{"compound": "aqueous-phase hydrolytic cleavage of the Si–F bond of Si(OH)F2-F with H3O⁺ as the acid", "system": "3 additional explicit water molecules, 1 M etchant, associative mechanism", "method": "LC-ωPBE-D3(BJ)/SMD//B3LYP-D4", "remark": "this method missed its lab check; probably too high, as the hydronium must stay beside the bond", "ΔG of the product complex vs. separated reactants (25 °C) [kJ mol⁻¹]": 58.7}
{"compound": "Si(OH)3-SnH3 + CH3C(O)OOH reaction in water (Si-Sn bond oxidation, cluster model of SiGeSn)", "system": "stepwise oxidation mechanism, 3 additional explicit waters, etchant concentration 1 mol/L", "method": "ωB97M-V/SMD//B3LYP-D4", "remark": "this method missed its lab check", "ΔG of the product complex vs. separated reactants (25 °C) [kJ mol⁻¹]": -461.7}
{"compound": "the aqueous cleavage of the Si-Si bond of Si(OH)3-SiH3 (a cluster model of silicon) by OH⁻", "system": "2 further explicit waters, etchant at 1 mol/L, associative path", "method": "r2SCAN-D4/SMD//B3LYP-D4", "remark": "this method missed its lab check", "ΔG of the product complex vs. separated reactants (25 °C) [kJ mol⁻¹]": -121.7}
{"compound": "the aqueous cleavage of the Si-N bond of Si(NH2)2F-NHSiH3 (a cluster model of silicon nitride) by water", "system": "no further explicit waters, etchant at 1 mol/L, associative path", "method": "LC-ωPBE-D3(BJ)/SMD//B3LYP-D4", "remark": "this method missed its lab check", "ΔG of the product complex vs. separated reactants (25 °C) [kJ mol⁻¹]": -20.1}
{"compound": "reaction of HF with Si(OSiH3)3–OH (model compound for SiO2) that cleaves the Si–O linkage in aqueous solution", "system": "3 additional explicit water molecules, 1 M etchant, associative mechanism", "method": "LC-ωPBE-D3(BJ)/SMD//B3LYP-D4", "remark": "this method missed its lab check", "ΔG of the product complex vs. separated reactants (25 °C) [kJ mol⁻¹]": 17.9}
{"compound": "the aqueous cleavage of the Si-C bond of SiF3-CH3 (a cluster model of a low-k organosilicate) by water", "system": "2 further explicit waters, in pure water, associative path", "method": "PBE0-D3(BJ)/SMD//B3LYP-D4", "remark": "this method missed its lab check", "ΔG of the product complex vs. separated reactants (25 °C) [kJ mol⁻¹]": -58.9}
{"compound": "the aqueous cleavage of the Si-Si bond of SiF3-Si(SiH3)3 (a cluster model of silicon) by water", "system": "3 further explicit waters, in pure water, associative path", "method": "LC-ωPBE-D3(BJ)/SMD//B3LYP-D4", "remark": "this method missed its lab check", "ΔG of the product complex vs. separated reactants (25 °C) [kJ mol⁻¹]": -77.4}
{"compound": "the aqueous cleavage of the Si-Sn bond of SiF3-SnH3 (a cluster model of SiGeSn) by HF", "system": "3 further explicit waters, etchant at 1 mol/L, associative path", "method": "ωB97M-V/SMD//B3LYP-D4", "remark": "this method missed its lab check", "ΔG of the product complex vs. separated reactants (25 °C) [kJ mol⁻¹]": -80.8}
{"compound": "SiH(SiH3)2-SiH3 + H2O (F⁻-assisted aqueous Si–Si cleavage, Si cluster model)", "system": "3 additional explicit water molecules, 1 M etchant, associative mechanism", "method": "r2SCAN-D4/SMD//B3LYP-D4", "remark": "this method missed its lab check", "ΔG of the product complex vs. separated reactants (25 °C) [kJ mol⁻¹]": -21.1}
{"compound": "the aqueous cleavage of the Si-N bond of SiF-NH at a corner of the cage Si4(NH)6, whose other corners bear H (a cluster model of silicon nitride) by OH⁻", "system": "3 further explicit waters, etchant at 1 mol/L, associative path", "method": "PBE0-D3(BJ)/SMD//B3LYP-D4", "remark": "this method missed its lab check", "ΔG of the product complex vs. separated reactants (25 °C) [kJ mol⁻¹]": -111.0}
{"compound": "the aqueous cleavage of the Hf-O bond of Hf(OH)3-OY(OH)2(H2O) (a cluster model of doped or mixed HfO2) by HF with H3O⁺", "system": "3 further explicit waters, etchant at 1 mol/L, its parts already together, a path on which the metal first binds the new group", "method": "LC-ωPBE-D3(BJ)/SMD//B3LYP-D4", "remark": "this method missed its lab check; includes the metal's uptake of water; the metal may hold too few waters; forms with a further bridge, which can be much lower, were left out", "ΔG of the product complex vs. separated reactants (25 °C) [kJ mol⁻¹]": -191.3}
{"compound": "H3PO4-induced splitting of the Si–N bond in a water-solvated silicon nitride cluster (SiF3-NH2)", "system": "3 additional explicit water molecules, 1 M etchant, associative mechanism", "method": "LC-ωPBE-D3(BJ)/SMD//B3LYP-D4", "remark": "this method missed its lab check", "ΔG of the product complex vs. separated reactants (25 °C) [kJ mol⁻¹]": -75.5}
{"compound": "Si–Ge bond cleavage in SiH2(OH)-Ge(SiH3)3 (a cluster model of SiGe) by F⁻ in aqueous solution", "system": "3 additional explicit water molecules, 1 M etchant, associative mechanism", "method": "ωB97M-V/C-PCM//B3LYP-D4", "remark": "this method missed its lab check", "ΔG of the product complex vs. separated reactants (25 °C) [kJ mol⁻¹]": -35.7}
{"compound": "aqueous cleavage of the Hf-O bond of Hf(OH)3-OTi(OH)3 (a cluster model of doped or mixed HfO2) by HF", "system": "3 extra explicit H2O, [etchant] = 1 M, incoming ligand coordinates to the metal first", "method": "r2SCAN-D4/SMD//B3LYP-D4", "remark": "this method missed its lab check; includes the metal's uptake of water; the metal may hold too few waters; forms with a further bridge, which can be much lower, were left out", "ΔG of the product complex vs. separated reactants (25 °C) [kJ mol⁻¹]": -67.7}
{"compound": "V-O bond breaking by HF(aq) plus H3O⁺(aq) in V2O5 modeled as a VO(OH)2-OVO(OH)2 cluster", "system": "microsolvated by 3 additional H2O, c(preassociated etchant) = 1 mol/L, entering ligand first adds to the metal center", "method": "PBE0-D3(BJ)/SMD//B3LYP-D4", "remark": "this method missed its lab check; includes the metal's uptake of water; the metal may hold too few waters; forms with a further bridge, which can be much lower, were left out", "ΔG of the product complex vs. separated reactants (25 °C) [kJ mol⁻¹]": 19.5}
{"compound": "the aqueous cleavage of the Si-O bond of Si(OH)2F-OSi(OH)3 (a cluster model of SiO2) by HF with H3O⁺", "system": "3 further explicit waters, etchant at 1 mol/L, its parts already together, associative path", "method": "r2SCAN-D4/SMD//B3LYP-D4", "remark": "this method missed its lab check", "ΔG of the product complex vs. separated reactants (25 °C) [kJ mol⁻¹]": 13.7}
{"compound": "the aqueous cleavage of the Ge-Si bond of Ge(SiH3)(OH)2-SiH3 (a cluster model of SiGe) by F⁻", "system": "1 further explicit water, etchant at 1 mol/L, associative path", "method": "r2SCAN-D4/SMD//B3LYP-D4", "remark": "this method missed its lab check; with so few waters the separated reactants lie too high, so the etchant seems too reactive", "ΔG of the product complex vs. separated reactants (25 °C) [kJ mol⁻¹]": -10.4}
{"compound": "the aqueous cleavage of the Si-O bond of SiF3-OSiH3 (a cluster model of SiO2) by HF with acetic acid", "system": "3 further explicit waters, etchant at 1 mol/L, its parts already together, associative path", "method": "LC-ωPBE-D3(BJ)/SMD//B3LYP-D4", "remark": "this method missed its lab check", "ΔG of the product complex vs. separated reactants (25 °C) [kJ mol⁻¹]": 5.2}
{"compound": "the aqueous cleavage of the Si-N bond of Si(NH2)3-NH2 (a cluster model of silicon nitride) by water (helped by ethylenediamine)", "system": "3 further explicit waters, etchant at 1 mol/L, associative path", "method": "ωB97M-V/SMD//B3LYP-D4", "remark": "this method missed its lab check", "ΔG of the product complex vs. separated reactants (25 °C) [kJ mol⁻¹]": -32.0}
{"compound": "reaction of H3PO4 with InCl2(H2O)–AsH2 (model compound for InAs) that cleaves the In–As linkage in aqueous solution", "system": "3 extra explicit H2O, [etchant] = 1 M, incoming ligand coordinates to the metal first", "method": "ωB97M-V/C-PCM//B3LYP-D4", "remark": "this method missed its lab check; includes the metal's uptake of water; the metal may hold too few waters", "ΔG of the product complex vs. separated reactants (25 °C) [kJ mol⁻¹]": 24.1}
{"compound": "silicon nitride wet-etch step in which aqueous F⁻ with NH4⁺ breaks the Si-N bond of the model cluster Si(NHSiH3)2F-NHSiH3", "system": "3 extra explicit H2O, [preassociated etchant] = 1 M, associative mechanism", "method": "ωB97M-V/SMD//B3LYP-D4", "remark": "this method missed its lab check", "ΔG of the product complex vs. separated reactants (25 °C) [kJ mol⁻¹]": -26.1}
{"compound": "HF2⁻-induced Si–Si bond breaking in water at a Si(OH)2-Si edge position of the H-passivated Si10 cage mimicking Si(100)", "system": "3 additional explicit water molecules, 1 M etchant, associative mechanism", "method": "ωB97M-V/SMD//B3LYP-D4", "remark": "this method missed its lab check", "ΔG of the product complex vs. separated reactants (25 °C) [kJ mol⁻¹]": -84.0}
{"compound": "aqueous cleavage of the Si-N bond of SiCl(OH)2-NHSiH3 (a cluster model of nitride with leftover Cl) by water", "system": "associative reaction in pure water with 3 more waters included explicitly", "method": "ωB97M-V/C-PCM//B3LYP-D4", "remark": "this method missed its lab check", "ΔG of the product complex vs. separated reactants (25 °C) [kJ mol⁻¹]": -19.3}
{"compound": "the aqueous cleavage of the Si-N bond of Si(OH)3-N(SiH3)2 (a cluster model of silicon nitride) by HF2⁻", "system": "3 further explicit waters, etchant at 1 mol/L, associative path", "method": "r2SCAN-D4/SMD//B3LYP-D4", "remark": "this method missed its lab check", "ΔG of the product complex vs. separated reactants (25 °C) [kJ mol⁻¹]": -41.1}
{"compound": "the aqueous cleavage of the Ge-Ge bond of Ge(GeH3)(SiH3)(OH)-GeH3 (a cluster model of SiGe) by OH⁻", "system": "3 further explicit waters, etchant at 1 mol/L, associative path", "method": "LC-ωPBE-D3(BJ)/SMD//B3LYP-D4", "remark": "this method missed its lab check", "ΔG of the product complex vs. separated reactants (25 °C) [kJ mol⁻¹]": 21.6}
{"compound": "the aqueous cleavage of the Si-O bond of Si(OH)3-OB(OH)3⁻ (a cluster model of borosilicate glass) by H3PO4", "system": "3 further explicit waters, etchant at 1 mol/L, associative path", "method": "ωB97M-V/SMD//B3LYP-D4", "remark": "this method missed its lab check", "ΔG of the product complex vs. separated reactants (25 °C) [kJ mol⁻¹]": -5.8}
{"compound": "the aqueous cleavage of the Si-Si bond of SiF-Si under the dimer of a nine-atom cage cut from Si(100) and capped with H (a cluster model of silicon) by OH⁻", "system": "3 further explicit waters, etchant at 1 mol/L, associative path", "method": "ωB97M-V/C-PCM//B3LYP-D4", "remark": "this method missed its lab check", "ΔG of the product complex vs. separated reactants (25 °C) [kJ mol⁻¹]": -113.5}
{"compound": "Ge-Si bond breaking by HF2⁻(aq) in SiGe modeled as a Ge(SiH3)(OH)2-SiH3 cluster", "system": "no further explicit waters, etchant at 1 mol/L, associative path", "method": "LC-ωPBE-D3(BJ)/SMD//B3LYP-D4", "remark": "this method missed its lab check; with so few waters the separated reactants lie too high, so the etchant seems too reactive", "ΔG of the product complex vs. separated reactants (25 °C) [kJ mol⁻¹]": -26.9}
{"compound": "reaction of HF with Si(OH)3–SnH3 (model compound for SiGeSn) that cleaves the Si–Sn linkage in aqueous solution", "system": "3 additional explicit water molecules, 1 M etchant, associative mechanism", "method": "LC-ωPBE-D3(BJ)/SMD//B3LYP-D4", "remark": "this method missed its lab check", "ΔG of the product complex vs. separated reactants (25 °C) [kJ mol⁻¹]": -89.1}
{"compound": "aqueous-phase reaction of HF2⁻ with SiH(OH)2-SiH3 (Si cluster model) that breaks the Si-Si bond", "system": "3 additional explicit water molecules, 1 M etchant, associative mechanism", "method": "DLPNO-CCSD(T)/CBS//B3LYP-D4 plus ωB97M-V/SMD solvation", "remark": "this method missed its lab check", "ΔG of the product complex vs. separated reactants (25 °C) [kJ mol⁻¹]": -109.2}
{"compound": "H3O⁺-mediated Ge–O bond hydrolysis in GeCl3–OGeH3 (GeO2 cluster model) in aqueous solution", "system": "3 additional explicit water molecules, 1 M etchant, associative mechanism", "method": "ωB97M-V/C-PCM//B3LYP-D4", "remark": "this method missed its lab check", "ΔG of the product complex vs. separated reactants (25 °C) [kJ mol⁻¹]": 45.9}
{"compound": "the aqueous cleavage of the Si-O bond of Si(OSi(OH)3)(OH)2-OSi(OH)3 (a cluster model of SiO2) by HF", "system": "3 further explicit waters, etchant at 1 mol/L, associative path", "method": "ωB97M-V/SMD//B3LYP-D4", "remark": "this method missed its lab check", "ΔG of the product complex vs. separated reactants (25 °C) [kJ mol⁻¹]": 0.9}